First-principles data

When VSb (vanadium antimonide) (space group Cmcm) is calculated with r2SCAN meta-GGA, the total magnetic moment per atom is 0.00 μB/atom. When natrotantite (Na₂O₁₁Ta₄) is calculated with r2SCAN meta-GGA, the total magnetic moment per atom is 0.00 μB/atom.